Simulation summary

r2SCAN+rVV10//rev-vdW-DF2 predicts that the surface reaction P2* → 2 P* over the Si-terminated (111) plane of CoSi2 (remark: the same calculation in rev-vdW-DF2 missed its lab check; the saddle has no imaginary mode on a rigid slab) has a forward barrier Ea,fwd, referenced to the adsorbed reactant of 0.52 eV.
rev-vdW-DF2 predicts that CHOH_ads → HCO_ads + H_ads on silicon-terminated NbSi2(10-12) (remark: the surface itself rearranges) has an O-H separation at the saddle point for the dissociating bond of 1.36 angstrom, an abs(ν_imag) at the TS, rigid slab of 1359 cm^-1, a net atomic Bader charges summed over the adsorbate in the transition state of -1.38 e and a ΔE_ZPE‡ for the forward reaction of -0.19 eV.
harmonic transition-state theory on RPBE//rev-vdW-DF2 gives Al(C2H5)3Cl* → Al(C2H5)2Cl* + C2H5* on Al-terminated γ-TiAl(110) (remark: only an estimate, as no saddle converged) a log10 kf(200 °C) in s⁻¹ of 9.2, a log10 kf(300 °C) in s⁻¹ of 9.9, a log10 kf(400 °C) in s⁻¹ of 10.5 and a base-10 logarithm of the per-site reverse rate constant in s⁻¹ at 300 °C and unit coverages of 7.6.
scalar-relativistic CCSD(T) gives the iridium–thallium neutral-atom pair in isolation (lowest-lying state found, unrestricted orbitals) (remark: less sure, as one determinant describes the pair poorly; unlike r2SCAN's) a number of unpaired electrons (nα − nβ) at r = 1.8 Å of 0.00.
r2SCAN+rVV10 predicts that a free-standing (001) film of 6 cation layers cut from antipolar orthorhombic (Pbca) ZrO2 (indexed on a 10.1 × 5.3 × 5.1 Å cell, with 5 H2O taken up on each face per 53 Å² cell) (remark: not checked against measurements; some molecules are loosely bound and turn easily; sensitive to the arrangement of H) has an expansion (+) or contraction (−) of the 1–2 cation layer spacing relative to bulk (numbering starts at the face with the higher vacuum level) of 0.6 %, an expansion (+) or contraction (−) of the 2–3 cation layer spacing relative to bulk (numbering starts at the face with the higher vacuum level) of -0.1 %, an expansion (+) or contraction (−) of the 3–4 cation layer spacing relative to bulk (numbering starts at the face with the higher vacuum level) of 0.0 %, an expansion (+) or contraction (−) of the 4–5 cation layer spacing relative to bulk (numbering starts at the face with the higher vacuum level) of -0.2 % and an expansion (+) or contraction (−) of the 5–6 cation layer spacing relative to bulk (numbering starts at the face with the higher vacuum level) of -0.2 %.
CCSD(T)//ωB97X-D3(BJ) predicts that the gas-phase dissociative ionization e⁻ + GaMe(OH) → GaMe⁺ + OH + 2 e⁻ (remark: not checked against measurements) has a reaction threshold energy from thermochemistry at 0 K of 10.79 eV.
HSE06 on r2SCAN geometries gives an O atom (neighbours Ga at 1.82 Å (which has 4 O), Ga at 1.85 Å (4 O), Ga at 2.01 Å (4 O); 2.6 Å from the defect) at interstitial H (charge -1; as H on metal; nearest metals Ga at 1.6 Å, In at 2.7 Å, Ga at 2.7 Å, Ga at 2.9 Å and Zn at 2.9 Å) in low-density amorphous InGaZnO4 (5.24 g/cm³) (remark: such values missed their lab check; a learned potential made the glass; usually not the lowest form at this charge) a C_Q (e²qQ/h) of ¹⁷O of 5.26 MHz and an EFG asymmetry parameter η of 0.73.
PBEsol ΔSCF on r2SCAN+rVV10 geometries predicts that a C atom (bonded to H, O and 2 C) of intact adsorbed AlMe2(OiPr) on clean Rh(111) surface (adsorbate coverage of 1.01 per nm²) (remark: not checked against measurements; partly dissociated, with a bond stretched by over 18%; at best metastable, as a reacted form is lower) has a core-level C 1s binding-energy shift (relative to C bonded to H, O and 2 C in gaseous AlMe2(OiPr), after adding the adsorbate-free surface's work function) of -0.78 eV.
RPBE//rev-vdW-DF2 gives Ir(C2H4)(a) → Ir(a) + C2H4(a) on the Si-terminated IrSi(011) slab (bulk axes b < a < c) (remark: this method puts whole depositions too far uphill) a surface reaction energy ΔE, each adsorbate in its own cell of 0.79 eV.
r2SCAN+rVV10 predicts that (dimethylamino)dimethyl(octyl)silane adsorbed on clean Cu(111) surface (supercell area of 1.48 nm²) (remark: crowded by its periodic images) has a supercell dipole moment change due to adsorption, positive when the positive end points to the vacuum of 0.91 e Å, an adsorbate-induced work function shift of -1.11 eV, a ΔE_ZPE of adsorption of -0.05 eV and an entropy of adsorption in the harmonic approximation at 250 °C and 1 bar of -243 J/(mol K).
HSE06-D3(BJ)//r2SCAN+rVV10 predicts that the reaction [C4H11O3Si]* + Ru(tmm)(CO)3 → [C4H11O3Si]Ru(tmm)(CO)2* + CO (Ru(tmm)(CO)3 = tricarbonyl(trimethylenemethane)ruthenium) at a full inhibitor layer of butyltrihydroxysilane (bound by Si(nBu)(OH)3 → SiC4H11O3* + H*; 2.8 per nm²) on methylated amorphous SiO2 with 2.8 × 10¹⁴ Si-CH3/cm² and 1.4 × 10¹⁴ OH/cm² (SiOCH model) (supercell area of 1.45 nm²) (remark: not checked against measurements; an unconfirmed saddle; one patch of a glass that a learned potential made; the slab may have a lower form) has a ΔE‡ relative to the separated reactants of 1.35 eV and an activation energy from the adsorbed state of 1.93 eV.
ωB97M-V//ωB97X-D3(BJ) gives the gas-phase dissociation Sb(NH2)⁻ → Sb⁻ + NH2 (remark: not checked against measurements) a dissociation energy D_0 of 2.28 eV.